Calculated properties

r²SCAN+rVV10 gives La4SnSbO (Cmcm) a magnetic moment of 0.29 μ_B/atom. r²SCAN+U predicts that MgCoGe2O6 (P2_1/c) has a magnetic moment of 0.00 μ_B/atom. DFT (r2SCAN) gives Ba2Ni2Cu (Immm) a magnetic moment of 0.00 μ_B/atom. DFT (r2SCAN) predicts that Y2FeNi9 (Cmmm) has a magnetic moment of 0.51 μ_B/atom. r²SCAN+rVV10 predicts that RbNaTaBr6 (P-31c) has a magnetic moment of 0.11 μ_B/atom. DFT (r2SCAN) predicts that Y3Fe2Co6Ni (R-3m) has a magnetic moment of 1.09 μ_B/atom. r²SCAN+U+rVV10 gives MnPa6Br15 (Im-3m) a magnetic moment of 0.27 μ_B/atom. r²SCAN+rVV10 gives C30H26Co3O16 (P-1) a magnetic moment of 0.04 μ_B/atom. DFT (r2SCAN) predicts that NiRh4ZnAl2 (P4/mmm) has a magnetic moment of 0.28 μ_B/atom. DFT (r2SCAN) predicts that Ti5Al2Sb (I4/mcm) has a magnetic moment of 0.00 μ_B/atom. DFT (r2SCAN) predicts that Ca6InSi2 (Immm) has a magnetic moment of 0.17 μ_B/atom. DFT (r2SCAN) predicts that LiMgPdSn-type TiFeCoSn has a magnetic moment of 0.00 μ_B/atom. DFT (r2SCAN) predicts that Ca2NiPd3Ga4 (P-4m2) has a magnetic moment of 0.02 μ_B/atom. DFT (r2SCAN) gives Sc6PdGe2 (P-62m) a magnetic moment of 0.35 μ_B/atom. DFT (r2SCAN) gives Rb3Li2F6 (Fmmm) a magnetic moment of 0.09 μ_B/atom. DFT (r2SCAN) gives FeSc7Cl12 (R-3) a magnetic moment of 0.00 μ_B/atom.